Simulation summary

DFT (r2SCAN) run on Ba(N3)Cl (P2_1/m), temp. 300 K finished: Γ_4ph as a percentage of Γ_total for heat-carrying phonons = 6, percentage of lattice thermal conductivity from wave-like tunnelling = 8
DFT (r2SCAN) run on InHf2(PO4)3 (R-3c), at 300 K finished: Γ_4ph as a percentage of Γ_total for heat-carrying phonons = 23, percentage of lattice thermal conductivity from wave-like tunnelling = 45